DFT-LDA predicts that wurtzite AlN (space group P63mc) (-1.6% uniaxial strain along [0001]) has a lowest optical-branch frequency at the BZ center (negative for an imaginary mode) of 243.8 cm⁻¹.
DFT (r2SCAN) gives trigonal As2 Ga5 N4 Sb1 (space group No. 156) (keeping the Ga<sub>5</sub>AlN<sub>4</sub>As<sub>2</sub> lattice) an avg. NN distance r<sub>NN</sub> of 2.054 Å and a d<sub>avg</sub> (Sb site to first-shell neighbours) of 2.400 Å.
DFT (r2SCAN) predicts that pyrochlore silver tantalate ((110) in-plane biaxial strain of -2.4%) has a density of 8.135 g/cm³, an avg. NN distance r<sub>NN</sub> of 2.076 Å, a d<sub>min</sub>(O–first shell) of 1.945 Å, a distance from oxygen to the furthest atom in its first coordination sphere of 2.018 Å and an out-of-plane strain ε<sub>⊥</sub> for the (110) orientation of 2.145 %. When unstrained AgTaO3 (perovskite type) is measured, the density is 9.244 g/cm³ (X-ray cell volume).
DFT (PBE) gives monoclinic Al16 Hf3 Sr3 (space group No. 12) ((001) in-plane biaxial strain of -2%) a DOS within ~0.4 eV of E<sub>F</sub> of 0.378 states/eV per atom and an average of the two in-plane principal stresses (tension taken as positive) of -2.897 GPa.